First-principles data

Formula	Space group	Functional	Formation enthalpy [eV per atom]
cubic BaSr2F	#227	r²SCAN+rVV10	-1.55
tetragonal ScInGa2	#123	r²SCAN	-0.44
monoclinic Sr2CdO2I2	#14	r²SCAN+rVV10	-2.10
monoclinic Ba4SbIBr2	#10	r²SCAN+rVV10	-1.77
monoclinic NaTl2InCl4	#10	r²SCAN+rVV10	-1.33
triclinic CuPt2F12	#2	r²SCAN+U+rVV10	-1.46
orthorhombic RbIn2Sn2Br7	#44	r²SCAN+rVV10	-0.95
orthorhombic Ca2Ge3	#63	r²SCAN	-0.55
tetragonal BaAg2Se2	#141	r²SCAN+rVV10	-0.99
rhombohedral Rb2TlSbF6	#146	r²SCAN	-2.58
monoclinic Na2In2Te3S	#5	r²SCAN+rVV10	-0.79
trigonal EuAl2Ge2	#164	r²SCAN	-0.51
orthorhombic NaBa2Cu3O6	#69	r²SCAN	-1.66
C28H32Br2CuN8O2	P-1	r²SCAN+rVV10	-0.13
rhombohedral La2MgZrO6	#148	r²SCAN	-3.58
tetragonal Mg2Hf2Zr	#139	r²SCAN	0.04